First-principles data

Within PBEsol on HSE06 geometries, an O vacancy with added H (charge +3; 0.9 Å into the amorphous HfO2 from the interface; nearest its centre are H at 0.0 Å, O at 1.0 Å and Hf at 2.8 Å) in a stack of a-HfO₂ on a-SiO₂ (remark: atoms' shifts narrowly missed their lab check; one small model of the interface; includes a wider rearrangement of the stack; atoms move off their sites; the passivant doesn't stay bonded at the defect) is found to have an initial-state contribution to the defect-induced O 1s binding-energy shift ΔEB of an individual atom 3.7 Å from the defect center (algebraically 3rd highest of 3 distinct shifts at that distance) of 0.52 eV, an initial-state contribution to the defect-induced O 1s binding-energy shift ΔEB of an individual atom 3.7 Å from the defect center (algebraically 2nd highest of 3 distinct shifts at that distance) of 0.71 eV, an initial-state O 1s core-level shift (CLS) in binding energy due to the defect for a single atom at 3.7 Å from its centre (highest in value of 3 inequivalent sites there) of 1.09 eV and a defect-induced initial-state Si 2p core-level shift for one atom 3.8 Å from the defect center of 1.53 eV.